crystal, space group, system, theory, remark, formation energy [eV per atom], experiment
HfZrTi₂N₄, "Cm, #8", "SL with (m, n) = (1, 1)", MACE-MPA-0 (machine-learned potential), -, -1.7, -
FeRuCo₂Ni₂, "Pm, #6", "SL with (m, n) = (1, 1)", r²SCAN, doubtful: it includes the strain energy of another functional's geometry, 0.1, -
Ni₃Sn₂Sb₂, "Cm, #8", -, PET-OMat-S (machine-learned potential), -, -0.2, -
CsAuO, "Cmcm, #63", -, AM05, doubtful: it includes the strain energy of another functional's geometry, -0.8, -
epsilon-TiH₂, "I4/mmm, #139", -, PBE, doubtful: it includes the strain energy of another functional's geometry, -0.5, formation enthalpy -144.3 kJ/mol (298.15 K)
TiW₂, "Fmmm, #69", -, PBEsol, -, 0.0, -
FeCoB₂, "Pmma, #51", "SL with (m, n) = (1, 1)", rev-vdW-DF2, doubtful: it includes the strain energy of another functional's geometry, -0.4, -
In2AlGaAsSb3, Pmm2, 1 + 1 superlattice, PBE, -, -0.2, -
NaAgIn2Se4, I-4, 1 + 1 superlattice, PBEsol, -, -0.6, -
Fe₂CoPt₃NiRh, "Pmm2, #25", "SL with (m, n) = (1, 1)", PBE, -, -0.2, -
Sc₂AlN₃, "I4/mmm, #139", -, SCAN, doubtful: it includes the strain energy of another functional's geometry, -1.8, -
HfSeTe, -, free-standing 2D crystal, PET-OMat-S (machine-learned potential), doubtful: it includes the strain energy of another functional's geometry, -1.1, -
C15 HfNi₂, "Fd3̄m, #227", -, r²SCAN, doubtful: it includes the strain energy of another functional's geometry, -0.5, -
Cu₃Sn, "P6₃/mmc, #194", -, WC, -, 0.0, Cu3Sn (ε): formation enthalpy -0.085 eV/atom (298 K)
Sn₄SSe₂Te, "Pmmm, #47", -, LAK, doubtful: it includes the strain energy of another functional's geometry, -0.2, -
EuSrAgAuAs₂, "P3m1, #156", "SL with (m, n) = (1, 1)", rSCAN, doubtful: it includes the strain energy of another functional's geometry, -1.0, -
HgZnSSe, "P3m1, #156", -, PET-OMAD-S (machine-learned potential), -, -0.4, -
CoPtNi₄Cu₂, "P3m1, #156", "SL with (m, n) = (2, 2)", PET-OMat-S (machine-learned potential), -, 0.1, -
NbWMo₂C₂Si₂, "P3m1, #156", "SL with (m, n) = (1, 1)", r2SCAN+rVV10, doubtful: it includes the strain energy of another functional's geometry, -0.1, -
Ba₂TiRuO₆, "P4/mmm, #123", -, PBE, -, -2.4, -
InGaSSe, -, free-standing 2D crystal, PBE+D3(BJ), -, -0.5, -
cubic double perovskite Sr₂ZnMoO₆, -, -, revPBE, doubtful: it includes the strain energy of another functional's geometry, -2.1, -
LiMgAs, P4/nmm, -, PET-OMat-S (machine-learned potential), -, -0.7, -
AlGaNAs, "Pmm2, #25", -, SCAN, doubtful: it includes the strain energy of another functional's geometry, -0.5, -
TiSSe, -, sheet, vdW-DF-cx, -, -1.2, -
Li2SrNb2O7, I4/mmm, -, AM05, -, -2.7, -
MgCdHg₂Te₄, "Pm, #6", "SL with (m, n) = (1, 1)", SevenNet-0+D3(BJ) (machine-learned potential), -, -0.3, -
Nb₂MoWS₂Se₆, "Pm, #6", "SL with (m, n) = (2, 2)", rVV10, -, -0.7, -
HfZrMo₂N₄, "P6̄m2, #187", "SL with (m, n) = (2, 2)", WC, doubtful: it includes the strain energy of another functional's geometry, -1.1, -
full-Heusler VFe₂Al, -, -, r²SCAN, doubtful: it includes the strain energy of another functional's geometry, -0.3, -
CoIrNi₂Cu₄, "Pm, #6", "SL with (m, n) = (1, 1)", PET-OMat-S (machine-learned potential), -, 0.0, -
Hf₃Zr₃O₂, "P321, #150", "SL with (m, n) = (1, 1)", PBEsol, -, -1.5, -